Simulation summary

With BEEF-vdW, we obtain for an indium substitutional on tin (InSn) (4-fold site) in LaAg2Sn2 [No. 129] (12.5% In-doped) a D(E) averaged from about 0.4 eV below to about 0.4 eV above EF of 0.454 states/eV per atom.
With r2SCAN+rVV10, we obtain for tantalum diboride (TaB2) [No. 164] a D(E) averaged from about 0.4 eV below to about 0.4 eV above EF of 0.322 states/eV per atom.
With r2SCAN+rVV10, we obtain for a manganese substitutional on copper (MnCu) in L10 AuCu (1 of 16 replaced) a D(E) averaged from about 0.4 eV below to about 0.4 eV above EF of 0.282 states/eV per atom, a spin polarization near the Fermi level of -6.14 %, a net magnetic moment of the simulation cell (spin only) of 4.562 Bohr magnetons and a maximum local spin moment of 4.249 Bohr magnetons.
Calculations on a neutral helium interstitial (He_i) in Ca3Au9Sn2 [No. 12] (supercell size: 28 atoms) with DFT-r2SCAN yield a D(E) averaged from about 0.4 eV below to about 0.4 eV above EF of 0.329 states/eV per atom.
Calculations on a neutral copper-on-platinum antisite defect (CuPt) (site 2 of 4) in Pt9Cu2In [No. 123] (supercell size: 24 atoms) with vdW-DF3-opt1 yield a D(E) averaged from about 0.4 eV below to about 0.4 eV above EF of 0.842 states/eV per atom.
With DFT (LDA), we obtain for YSc3Cu4 [P4/mmm] a D(E) averaged from about 0.4 eV below to about 0.4 eV above EF of 0.852 states/eV per atom.
Calculations on a titanium substitutional on hafnium (TiHf) (next to 4 C and 1 N) in Hf8C4N3 [No. 12] (1 of 16 replaced) with DFT-r2SCAN yield a D(E) averaged from about 0.4 eV below to about 0.4 eV above EF of 0.237 states/eV per atom.
Calculations on LaTa4O12 [Im-3m] with r2SCAN+SOC yield a D(E) averaged from about 0.4 eV below to about 0.4 eV above EF of 0.379 states/eV per atom.
Calculations on Ga substituting for B in Fe2B [I4/mcm] (12.5% Ga) with BEEF-vdW yield a D(E) averaged from about 0.4 eV below to about 0.4 eV above EF of 0.739 states/eV per atom, a spin polarization near the Fermi level of -30.69 %, a net magnetic moment of the simulation cell (spin only) of 32.7 Bohr magnetons and a maximum local spin moment of 2.150 Bohr magnetons.
Calculations on a neutral copper vacancy (VCu) (site 2 of 3) in Cu4Te2S [No. 11] (supercell size: 28 atoms) with DFT-PBEsol yield a D(E) averaged from about 0.4 eV below to about 0.4 eV above EF of 0.479 states/eV per atom.
With DFT (LDA), we obtain for Pd substituting for Si in HfNi2Si2 [I4/mmm] (25% Pd) a D(E) averaged from about 0.4 eV below to about 0.4 eV above EF of 0.694 states/eV per atom.
With r2SCAN+D3(BJ)-ATM+SOC, we obtain for a magnesium substitutional on indium (MgIn) in BaAuIn2Ge [No. 107] (1 of 10 replaced) a D(E) averaged from about 0.4 eV below to about 0.4 eV above EF of 0.329 states/eV per atom.